the gas-phase reaction AlMe2(OiPr) + HF → AlMe2F + iPrOH; ωB97M(2)//PBE0-D3(BJ) (remark: not checked against measurements); enthalpy of reaction at 298 K: -49.9 kJ mol⁻¹
freestanding HfO₂ membrane with (011) faces and 6 cation layers, derived from the polar oIII polymorph (Pca2_1), polar axis [001], coverage of 3 H₂O per 37 Å² on each face, with 1 H⁺ per 37 Å² shifted from the positive face to the negative face; one-shot HSE06 on r2SCAN+rVV10 orbitals and geometries (remark: not checked against measurements; some molecules are loosely bound and turn easily; sensitive to the arrangement of H); ΔIP vs. bare film (bulk VBM reference, mean of both surfaces): -0.08 eV
surface reaction CCHO(ads) + O(ads) → CCO(ads) + OH(ads) on Ir(211); r2SCAN+rVV10//rev-vdW-DF2 (remark: the same calculation in rev-vdW-DF2 missed its lab check); energy barrier measured from the isolated adsorbed reactants: 1.83 eV
gas-phase EI fragmentation pathway TiF₄ + e⁻ → TiF₃ + F⁺ + 2e⁻; ωB97M-V//ωB97X-D3(BJ) (remark: not checked against measurements); thermodynamic threshold energy at 0 K: 23.00 eV
gas-phase reaction Ru(tmm)(CO)2 + SiH3NHSiH3 → RuH(N(SiH3)2)(tmm)(CO)2, second reactant: a molecular model of an imide bridge; surface modeled: silicon nitride; tmm: trimethylenemethane; transition-state theory with Eckart tunneling on ωB97M-V//ωB97X-D3(BJ) (remark: not checked against measurements; in ωB97M-V at 300 °C it's limited by the product's own Gibbs energy, so only an upper bound; the pair has a much lower bound form, so the molecule may stay on the site instead; a species has a lower, rearranged form; needs a change of spin, so may be far slower; a species is a high-lying triplet, not what would really form); log10 of the high-pressure rate constant k∞ (cm³ molecule⁻¹ s⁻¹) on the singlet potential energy surface at T = 100 °C: -36.8; log10 of the high-pressure rate constant k∞ (cm³ molecule⁻¹ s⁻¹) on the singlet potential energy surface at T = 200 °C: -31.9; log10 of the high-pressure rate constant k∞ (cm³ molecule⁻¹ s⁻¹) on the singlet potential energy surface at T = 300 °C: -28.6; log10 of the high-pressure rate constant k∞ (cm³ molecule⁻¹ s⁻¹) on the singlet potential energy surface at T = 400 °C: -26.3
organosilicate glass (SiCOH) with CH2 as a quarter of its bridges (modelled as Si32C16O48H32), one HCl molecule, at one cell's bottleneck, in a ring of 9 Si, 3 C and 6 O atoms, centred 2.11 Å from the nearest atom of the undisturbed glass, closest contact H to O 1.87 Å; r2SCAN+rVV10 (remark: not checked against measurements; the glass is a bond-switching model; the top is approximate, as no saddle converged); energy barrier for permeation from the gas phase to the highest saddle point on the most favourable path through the glass: 0.63 eV; migration barrier from the lowest-energy site to the highest saddle point on the most favorable path through the glass: 1.10 eV; ZPE correction to the permeation barrier: 0.06 eV
pristine TiN(100), surface Ti atom (bonded to 5 N, and to Cl of the adsorbate; 0.1 Å below the adsorbate-free surface's top heavy atom; one of 4 alike) beside intact adsorbed SiCl4, surface coverage 0.86 nm⁻²; r2SCAN ΔSCF on r2SCAN+rVV10 geometries (remark: its lab check passed, but had no case like this; at best metastable, as a reacted form is lower); XPS chemical shift of Ti 2p3/2 from the substrate component: 0.03 eV; initial-state component of the Ti 2p3/2 binding energy shift with respect to the substrate line: 0.11 eV; final-state (screening) contribution to the Ti 2p3/2 binding energy shift from the substrate line: -0.08 eV
supported Ir4 cluster on CH₃-modified SiO₂(101) (α-cristobalite phase, Si-CH₃ density 4.9 nm⁻²), lowest-energy non-flat-lying structure; r2SCAN+rVV10; smallest Ir-Ir separation within the cluster: 2.28 Å; shortest bond length to surface O: 2.15 Å; qB(cluster): -0.06 e; total Hirshfeld spin moment of the cluster: 1.9 μ_B; cluster adhesion energy referenced to the unrelaxed gas-phase cluster in its supported shape (positive means bound): 1.67 eV
C₂H₂(ads) on O-precovered Ru(0001) with an O areal density of 3.9 × 10^14 cm⁻², periodic surface cell of 1.02 square nanometres; rev-vdW-DF2; total net Bader charge summed over the adsorbate atoms: -0.63 e; Δφ on adsorption: -0.33 eV; highest-frequency harmonic mode of the adsorbate: 3002 cm⁻¹
Mo(NMe2)4 adsorbed on amorphous Al2O3 with 7.2 OH per nm², non-dissociative adsorption, θ = 0.90 nm⁻²; ωB97M-V//r2SCAN+rVV10 (remark: not checked against measurements; one small patch, and a learned potential made the glass; the surface is metastable, as it has a lower form; at best metastable, as a reacted form is lower in r2SCAN+rVV10); adsorption energy, defined as E(adsorbate/surface) − E(surface) − E(free adsorbate): -1.66 eV
β-Si₃N₄(0001) covered with NH₂ (6.0 nm⁻²) and NH (6.0 nm⁻²), band of the antisymmetric C-H stretch of CH3 bonded to N (2 modes per cell) at the reacting site after the step N-H* + SiMe2(NMe2)2 → N-SiMe2(NMe2)* + HNMe2, slab model with a cell area of 1.5 nm²; r2SCAN+rVV10 (remark: such values missed their lab check in r2SCAN+rVV10; the product may have lower forms); harmonic freq. (intensity-weighted avg.): 3098 cm⁻¹; anharmonicity-corrected wavenumber (Morse model): 2966 cm⁻¹; vibrational wavenumber in the harmonic approximation with hydrogen exchanged for deuterium: 2290 cm⁻¹
initially bare NiSi(010), in the setting Pnma, whose b is the shortest axis, after adsorbing 3.5 F per nm², reaction HF(g) → F(surface) + 1/2 H2(g), 1.13 nm² cell; r2SCAN+rVV10 (remark: not checked against measurements; the starting surface has a lower form); mean energy of reaction for building up this coverage from zero: -1.85 eV
Os (space group P63/mmc), free-standing 2.12 nm diameter [2-1-10] nanowire, 69 atoms per repeat; PBEsol on rescaled r2SCAN geometries; electronic density of states at the Fermi energy, N(EF): 0.847 states/(eV atom)
Mg5Hg3 (space group P63/mcm), r2SCAN structure; LAK + Boltzmann transport with a constant mean free path (remark: not checked against measurements); orbital contribution to the transverse MR ratio (3-axis avg., B·λ = 100 T·nm): 6.2 %; orbital contribution to the transverse MR ratio (3-axis avg., B·λ = 1000 T·nm): 99 %; longitudinal Lorentz-force magnetoresistance Δρ/ρ0 (three-axis mean, B × mean free path = 100 T nm): 3.3 %; longitudinal Lorentz-force magnetoresistance Δρ/ρ0 (three-axis mean, B × mean free path = 1000 T nm): 33 %
Hf₀.₅Zr₀.₅O₂ (polar orthorhombic, No. 29) doped with Y on 6.25% of cation sites and F on 3.12% of anion sites, zero pressure, one Hf₁₅Zr₁₅Y₂O₆₂F₂ SQS; DFT-LDA; mean static dielectric constant at fixed strain: 22.2; static dielectric constant along the long a axis at fixed strain: 19.6; constant-strain static dielectric constant, b-axis component: 24.1; εc at fixed strain (static, polar axis): 23.0
Al (space group Fm-3m), randomly placed interstitial N atoms, 12.0 per 100 lattice sites, atoms at rest, averaged over directions; r2SCAN + Kubo-Greenwood on PBEsol geometries (remark: not checked against measurements); ρ_res: 43.2 μΩ-cm; specific residual resistivity of the defects ρ0/c: 3.6 μΩ cm per % of sites
wurtzite-type GaN with yttrium substituted on 33.3% of the cation sites, single-domain (0001) epitaxial film, +1% biaxial strain, alloy modeled by one Ga₃₂Y₁₆N₄₈ SQS; DFT-LDA (remark: the same calculation in r2SCAN+rVV10 missed its lab check); piezoelectric modulus d33,f of a laterally clamped film along the surface normal: 10.51 pm/V
SiMe3(OMe) adsorbed on bare anatase TiO2(101), non-dissociative adsorption, θ = 0.86 nm⁻²; ωB97M-V//r2SCAN+rVV10 (remark: not checked against measurements); adsorption energy, defined as E(adsorbate/surface) − E(surface) − E(free adsorbate): -1.20 eV
H-covered Ge(110), reaction Si3H8(g) + H* → Si2H5* + SiH4(g) (exchange with a surface group; the molecule's Si atom gives one of its own H atoms to the leaving group, and takes the surface's) at a surface Ge atom, 1.36 nm² cell; r2SCAN+rVV10; lower limit of the transition-state imaginary frequency: 69 cm⁻¹
two-atom system of uncharged Rh and Ba in free space, lowest state found, referenced to the free atoms; scalar-relativistic Hartree-Fock (remark: not checked against measurements); interaction energy at a separation of 0.8 Å: 693.4 eV; interaction energy at a separation of 0.9 Å: 441.8 eV; interaction energy at a separation of 1 Å: 277.6 eV; interaction energy at a separation of 1.1 Å: 173.3 eV; interaction energy at a separation of 1.2 Å: 108.2 eV; interaction energy at a separation of 1.3 Å: 67.72 eV
amorphous indium gallium zinc oxide with an atomic ratio of In:Ga:Zn = 1:3:6, O atom (neighbours Zn at 1.90 Å (which has 3 O), Ga at 1.92 Å (4 O), Zn at 2.02 Å (4 O); 2.32 Å from the defect) at an O vacancy (charge +1; the missing O was bonded to 1 Ga and 3 Zn; nearest metals Ga at 1.6 Å, Zn at 2.0 Å, Zn at 2.0 Å, Zn at 2.6 Å and Zn at 3.5 Å); HSE06 on r2SCAN geometries (remark: not checked against measurements; a learned potential made the glass; this form is never the stable one in HSE06); ¹⁷O isotropic hfcc: -49.4 MHz; ¹⁷O HFC tensor principal value of least magnitude: -38.8 MHz; oxygen-17 principal hyperfine parameter A of intermediate magnitude: -39.2 MHz; principal ¹⁷O hyperfine coupling constant of largest magnitude: -70.0 MHz
aqueous cleavage of the Si-O bond of Si(C2H5)(OH)2-OSiH3 (a cluster model of a low-k film or a silane's monolayer) by OH⁻, associative attack at 1 molar etchant, with 3 more water molecules included explicitly; LC-ωPBE-D3(BJ)/SMD//B3LYP-D4 (remark: this method missed its lab check); Gibbs energy of activation at 25 °C taken as the largest increase from the reactants or any preceding minimum: 72.6 kJ mol⁻¹; per-bond log10 TST rate (rate in s⁻¹) for 1 M etchant at T = 25 °C: 0.1
two-atom system of uncharged S and Zr in free space, best candidate found for the electronic ground state; scalar-relativistic r2SCAN; E_HOMO at R = 0.5 Å: -5.08 eV; E_HOMO at R = 0.6 Å: -4.93 eV; E_HOMO at R = 0.7 Å: -5.33 eV; E_HOMO at R = 0.8 Å: -4.39 eV; E_HOMO at R = 0.9 Å: -3.04 eV; E_HOMO at R = 1 Å: -3.20 eV
4H-carborundum (space group P6₃mc), fluorine atom occupying a carbon lattice site, 4H polytype, charge state 0, point group Cs; HSE06 at r2SCAN's lattice; bond length r(F–Si) in the defect centre: 1.652 Å